Calculated properties

r²SCAN gives IrPd2Al8 (No. 12) an electric field gradient Vzz at Pd of 3.64 ×10²¹ V/m², a ηQ(Pd) of 0.64, a magnitude of e²qQ/h at the Pd site of 58.1 MHz and a frequency of the uppermost Pd NQR line of 16.3 MHz.